Computed values

Calculations on the (100) surface of Ta4Ga2C [Pbam] (3.6 Å film) with GAM (remark: doubtful: it includes the strain energy of another functional's geometry) yield a surface energy σ of 2.65 J/m2.
Calculations on PtNiSi (100) [P4/nmm, tetragonal] (12.4-Å-thick slab) with DFT-PBEsol yield a surface energy σ of 2.09 J/m2.
Calculations on Ru$_{2}$Ni$_{3}$Si$_{5}$ [Cmmm, orthorhombic] with DFT (r2SCAN) yield an electronic density of states near the Fermi level (within about 0.4 eV) of 0.328 states/eV per atom.
With DFT (LDA), we obtain for a neutral Pt vacancy (site 2 of 5) in Pt5Se7Te3 [P3m1] (45-atom cell) an electronic density of states near the Fermi level (within about 0.4 eV) of 0.335 states/eV per atom.
Calculations on antimony substituting for platinum (SbPt) in PtAg$_{3}$ [Pm-3m, cubic] (1 out of 8) with DFT (r2SCAN) yield a unit-cell parameter a of 4.074 angstrom, an average distance from the dopant site to its 12 nearest neighbors of 2.946 angstrom and a lattice volume change on a per-atom basis of 1.666 %.
Calculations on HfZr2MoC4 [R3m] with N12 yield an electronic density of states near the Fermi level (within about 0.2 eV) of 0.246 states/eV per atom.
With DFT-PBEsol, we obtain for boron substituting for carbon (BC) in PbCO$_{2}$Cl [C2/m, monoclinic] (1 out of 8) an energy of substitution of -0.47 eV.
Calculations on a neutral magnesium vacancy (VMg) in Mg$_{2}$Au$_{9}$ [P-1, triclinic] (supercell of 33 atoms) with DFT (r2SCAN) yield an electronic density of states near the Fermi level (within about 0.4 eV) of 0.257 states/eV per atom.
With MS-B86bl, we obtain for ε-TaN [P-62m, hexagonal] an electronic density of states near the Fermi level (within about 0.4 eV) of 0.112 states/eV per atom.
With rVV10, we obtain for an atomically thin sheet of WO$_{2}$Cl$_{2}$ [Cc, monoclinic] (2 ML) an ionization potential (IP) of 8.09 eV.
With PET-OMat-S (machine-learned potential), we obtain for P substituting for S in NpOS [P4/nmm] (1 in 8) an energy of substitution of 1.92 eV.
Calculations on the (100) surface of YbCeSe3 [Cmcm] (8.0 Å film) with BEEF-vdW (remark: doubtful: the gap is so narrow that the bands may be crossed or inverted; 4f levels left out) yield a computed band gap of 0.06 eV.